CrIr$_2$Pd (R$\bar{3}$m); r2SCAN; ρλ along the worst axis 19.2 ×10⁻¹⁶ Ω m²